First-principles data

Within HSE, the Ag_Ti defect in rhombohedral ordered PbZr0.5Ti0.5O3 (space group No. 160) is found to have a r_min(Ag–O), charge state q = 0 of 1.99 Å, a distance of the Ag atom from the lattice site, charge 0 of 0.15 Å, a r_min(Ag–O), charge state q = -1 of 2.11 Å, a distance of the Ag atom from the lattice site, charge -1 of 0.11 Å, a r_min(Ag–O), charge state q = -2 of 2.11 Å and a distance of the Ag atom from the lattice site, charge -2 of 0.05 Å. Within DD-RSH-CAM, the Ag_Mg defect in normal spinel magnesium aluminium oxide is found to have a r_min(Ag–O), charge state q = -1 of 2.13 Å and a distance of the Ag atom from the lattice site, charge -1 of 0.00 Å. A silver dopant on a cerium site in cubic ceric oxide was studied in HSE (remark: this charge state isn't settled), where its r_min(Ag–O), charge state q = +5 equals 1.91 Å and its distance of the Ag atom from the lattice site, charge +5 equals 0.97 Å.